First-principles data

compound, space group, theory, shear modulus [GPa], elastic modulus [GPa], Poisson's ratio (μ), mass per unit volume [g cm⁻³], inverse volume compressibility [GPa], universal elastic anisotropy index
BaAg2Al4, "Cmmm, orthorhombic", r²SCAN, 19.7, 53.1, 0.35, 5.09, 58.7, 4.9
Ba3FeO4, "R-3c, rhombohedral", r²SCAN+U, 34.7, 90.3, 0.30, 5.86, 74.7, 0.39
Ti2Co2Pd, P4/mbm, r²SCAN, 71.9, 188, 0.31, 7.84, 166, 0.10
La2AlCrS6, "P21/c, monoclinic", r²SCAN, 38.7, 101, 0.30, 4.42, 85.5, 0.47